DFT results

## addition reaction WOCl<sub>4</sub> + HI → W(OH)Cl<sub>4</sub>I in the gas phase
PBE0-D3(BJ)//ωB97X-D3(BJ) results
remark: not checked against measurements
ΔH<sub>rxn</sub> at 298 K: 28.5 kJ mol⁻¹

## gas-phase reaction AlCl2(OEt) → AlCl2(OH) + C2H4
CCSD(T)//PBE0-D3(BJ) results
remark: not checked against measurements
enthalpy of reaction at 298 K: 47.8 kJ mol⁻¹

## gas-phase reaction YCp3 + HF → YCp2F + CpH
r2SCAN-D4//PBE0-D3(BJ) results
remark: not checked against measurements
enthalpy of reaction at 298 K: -46.0 kJ mol⁻¹

## gas-phase reaction Te(NMe2)2 + NH3 → Te(NH2)(NMe2) + HNMe2
CCSD(T)//PBE0-D3(BJ) results
remark: not checked against measurements
enthalpy of reaction at 298 K: 14.2 kJ mol⁻¹

## the gas-phase reaction NbF3 → NbF2 + F
optB88-vdW//PBE0-D3(BJ) results
remark: not checked against measurements; a ground state's spin is unsure
enthalpy of reaction at 298 K: 580.4 kJ mol⁻¹

## homogeneous gas reaction SiH<sub>2</sub>Cl<sub>2</sub> + CF<sub>3</sub> → SiHCl<sub>2</sub> + CHF<sub>3</sub> (abstraction route)
ωB97M-V//ωB97X-D3(BJ) results
ΔH<sub>rxn</sub> at 298 K: -59.2 kJ mol⁻¹
Gibbs free energy of reaction at 100 °C and 1 bar: -61.0 kJ mol⁻¹
Gibbs free energy of reaction at 200 °C and 1 bar: -61.3 kJ mol⁻¹
Gibbs free energy of reaction at 300 °C and 1 bar: -61.6 kJ mol⁻¹
Gibbs free energy of reaction at 400 °C and 1 bar: -61.7 kJ mol⁻¹

## gas-phase reaction BH2N(C(CH3)(NCH3))(CH3) → CH3NC(CH3)NCH2 + BH3
RPBE//PBE0-D3(BJ) results
remark: not checked against measurements
enthalpy of reaction at 298 K: 242.4 kJ mol⁻¹

## gas-phase reaction RhCp(C2H4)2 + NH3 → Rh(NH2)(C2H4)2 + CpH
PBE0-D3(BJ) results
remark: not checked against measurements
enthalpy of reaction at 298 K: 203.5 kJ mol⁻¹
reaction entropy at a temperature of 298 K and a pressure of 1 bar: 28 J/(mol K)

## gas-phase reaction C2H2 → CHC + H
ωB97M-V//PBE0-D3(BJ) results
enthalpy of reaction at 298 K: 570.3 kJ mol⁻¹

## metathesis reaction TiF<sub>4</sub>(g) + SiH<sub>3</sub>N(CH<sub>3</sub>)<sub>2</sub>(g) → Ti(N(CH<sub>3</sub>)<sub>2</sub>)F<sub>3</sub>(g) + SiH<sub>3</sub>F(g)
PW6B95-D3(BJ)//ωB97X-D3(BJ) results
remark: not checked against measurements
ΔH<sub>rxn</sub> at 298 K: -12.6 kJ mol⁻¹

## gas-phase reaction Al(N(CH3)2)Br2 → AlHBr2 + CH3NCH2
CCSD(T)//PBE0-D3(BJ) results
remark: not checked against measurements
enthalpy of reaction at 298 K: 184.0 kJ mol⁻¹

## the gas-phase reaction Ba(OEt)2 → BaH(OEt) + MeCHO
ωB97M-V//PBE0-D3(BJ) results
remark: not checked against measurements
enthalpy of reaction at 298 K: 225.3 kJ mol⁻¹
Gibbs free energy of reaction at 298 K and 1 bar: 175 kJ mol⁻¹
Gibbs free energy of reaction at 500 K and 1 bar: 138 kJ mol⁻¹
Gibbs free energy of reaction at 700 K and 1 bar: 101 kJ mol⁻¹